[PBEsol] Hg3CdS2Te2 (No. 38), V_S[0] center, supercell size: 32 atoms: calculated ε(lowest unoccupied) − ε(highest occupied) = 0.187 eV
[HSE06] A15 IrTi3 (No. 223), Co_Ti center, substitution level 1/24: substitution energy = 0.4 eV
[r2SCAN+rVV10] Tc2P3 (No. 12), V_Tc[0] center (6-fold site), supercell size: 30 atoms: mean density of states in a window of roughly ±0.4 eV centred on EF = 0.326 states/eV per atom
[r2SCAN+D3(BJ)-ATM] NbRhAl2 (P4/mmm): calculated energy gap = 0.0 eV
[r2SCAN] ZrMg6S8 (No. 139), P_S center (6-fold site), substitution level 1/16: a = 7.386 Å, c-axis length = 10.45 Å, mean distance between the dopant and its 6 nearest neighbours = 2.623 Å, relative variation of the volume per atom = 0.738 %
[HISS] GaSF, Sn substituting for Ga in a sheet, 1 in 12: calculated width of the largest electronic gap close to EF = 2.285 eV, calculated ε(lowest unoccupied) − ε(highest occupied) = 1.638 eV, total magnetic moment per cell = 1 Bohr magnetons, max. atomic spin moment ms = 0.177 Bohr magnetons
[r2SCAN+rVV10] Al2AgNi (No. 225): mean density of states in a window of roughly ±0.4 eV centred on EF = 0.254 states/eV per atom, ΔH_mix relative to NiAl (Pm-3m) and AgAl (Pm-3m) = 40.55 meV per atom
[PBEsol] Ga4YMg2 (No. 15), (001) surface plane, 5.7 Å thick layer: mean density of states in a window of roughly ±0.2 eV centred on EF = 0.446 states/eV per atom
[HSE06] LaAu4 (I4/mmm): ΔHf = -0.6 eV per atom
[r2SCAN] In3Rh3Nb3LiNa2 (No. 44): ΔHf = -0.2 eV per atom
[vdW-DF-C09] Zr3S2Se3Te, two-dimensional structure: ionization potential (IP) = 5.3 eV
[PET-OMAD-S (machine-learned potential)] In4AlPAs4 (I-4m2), Si substituting for As (next to 2 Al and 2 In), 1 in 12: substitution energy = 1.4 eV